Computed values

rhombohedral BaSrSe2O8 in R-3 was studied in MACE-MPA-0+D3(BJ) (machine-learned potential), where its lowest zone-centre optic mode frequency (negative when imaginary) equals 54.10 cm-1.
rhombohedral HfSeH2 in R3m ((0001) in-plane biaxial strain of -1.5%) was studied in DFT-HSE06, where its lowest zone-centre optic mode frequency (negative when imaginary) equals 178.2 cm-1.
Within DFT-r2SCAN, orthorhombic ZrRhNiCu in Pmmm is found to have a lowest zone-centre optic mode frequency (negative when imaginary) of 149.2 cm-1.
Within DFT-r2SCAN, rhombohedral Mg3Zn4S5Se2 in R3m is found to have a lowest zone-centre optic mode frequency (negative when imaginary) of 30.67 cm-1.
Within WC, KMg4Sb3 in R-3m is found to have a lowest zone-centre optic mode frequency (negative when imaginary) of 49.65 cm-1.
Hg2ZnSeTe2 in Imm2 (-3.6% uniaxial strain along [100], other dimensions held) was studied in SOGGA11, where its lowest zone-centre optic mode frequency (negative when imaginary) equals -27.48 cm-1.
Within DFT-r2SCAN, orthorhombic CdZn4SSe4 in Imm2 is found to have a lowest zone-centre optic mode frequency (negative when imaginary) of 41.34 cm-1, an average κL at 300 K of 6.957 W/m-K and an average lattice thermal conductivity of the isotopically pure crystal at 300 K of 7.163 W/m-K.
Within PET-OMAD-S (machine-learned potential), MoN in P63/mmc (-2.4% biaxial strain in the (10-10) plane) is found to have a lowest zone-centre optic mode frequency (negative when imaginary) of 125.0 cm-1.